compound & case & method & remark & ω(O-H), harmonic stretch [1/cm] & O–H bond distance [Å] & net charge on H by Bader partitioning [e] \\
\hline
interstitial hydrogen in amorphous InGaZnO$_4$ & q = +1, hydroxyl site: O coordinated by Ga (1.95 Å), In (2.31 Å), In (2.37 Å), next O 1.86 Å away from H & r²SCAN & a learned potential made the glass; this method's wavenumbers just missed their lab check & 3395 & 0.983 & 0.61 \\